First-principles data

Compound & Space group & Case & Theory & Remark & Result \\
\hline
SrLuF5 & C2/c & - & HSE06 & - & atomic volume 13.5 Å³ per atom \\
Hg2Zn3S2Te3 & Imm2 & (010) surface, 4.2 Å film & AM05 & - & electron affinity (EA) 3.37 eV \\
AgIrRu$_6$ & P4/mmm & neutral O interstitial (O$_{\mathrm{i}}$), 32-atom cell, from the pure elements & MACE-MPA-0 (machine-learned potential) & - & formation energy 0.25 eV \\
W$_4$NbZr & F-43m & - & LDA & - & electronic DOS in a window of about ±0.4 eV centered on the Fermi energy 0.641 states/eV per atom \\
RhIrFe$_6$Ti$_8$ & I4/mmm & - & PBEsol & - & alloy formation enthalpy from the P4/mmm parent compounds Ti$_4$Fe$_3$Rh and Ti$_4$Fe$_3$Ir -1.651 meV per atom; Poisson's ratio (Voigt–Reuss–Hill average) 0.332; polycrystalline longitudinal elastic wave velocity v$_l$ 6.245 km s⁻¹; polycrystalline transverse sound velocity 3.130 km s⁻¹; Debye temperature from elastic wave velocities 445.0 K \\
Al$_7$CuPt$_4$ & R3m & neutral O interstitial (O$_{\mathrm{i}}$), 48-atom cell & r2SCAN & - & maximum host-atom displacement 0.518 Å \\
Sr2Mn3As2O2 & I4/mmm & (100) surface, 3.9 Å film & r2SCAN & doubtful & work function 2.57 eV \\
La3Ni2Ge2 & Immm & (100) surface, 8.5 Å film & r²SCAN+rVV10 & - & computed E$_{gap}$ 0.00 eV \\